First-principles data

We ran r2SCAN on Mg$_{3}$Hg$_{2}$Te$_{5}$ (space group R3m) (remark: without LO-TO splitting) and found that its highest-frequency Γ mode without LO–TO splitting is 271 1/cm.

We ran r2SCAN+D3(BJ)-ATM on LuCuO$_{2}$ (space group P6$_{3}$/mmc) (remark: without LO-TO splitting) and found that its highest-frequency Γ mode without LO–TO splitting is 749 1/cm.

We ran HSE06 on LiBa2CuO4 (space group P4/mmm) and found that its maximum zone-centre vibrational frequency of the computational cell is 562.6 1/cm.

We ran PBEsol on YHfN$_{2}$ (space group R$\bar{3}$m) and found that its density of states within about 0.2 eV of the Fermi energy is 0.218 states/eV per atom, its mean magnitude of the group velocity on the Fermi surface is 9.018 10⁵ m/s, its Voigt–Reuss–Hill shear modulus is 165.0 GPa, its Hill-averaged Young's modulus is 397.8 GPa, its elastic constant C$_{11}$ is 436.2 GPa and its elastic constant C$_{12}$ is 107.4 GPa.

When NiAuAgIn (space group I-4m2) is calculated with MACE-MPA-0 (machine-learned potential), the bulk modulus B$_{0}$ is 106 GPa.

We ran r2SCAN on HfV2Rh9 (space group P-3m1) (+1.6% biaxial strain in the (0001) plane, other dimensions held) (remark: without LO-TO splitting) and found that its highest-frequency Γ mode without LO–TO splitting is 248 1/cm.

When TiMo$_{3}$C$_{2}$N$_{2}$ (space group I4/mmm) is calculated with PBEsol (remark: without LO-TO splitting), the highest-frequency Γ mode without LO–TO splitting is 593 1/cm.

We ran r2SCAN on Ta$_{2}$Nb$_{2}$CN (space group P3m1) (-2% biaxial strain in the (0001) plane) (remark: without LO-TO splitting) and found that its highest-frequency Γ mode without LO–TO splitting is 658 1/cm.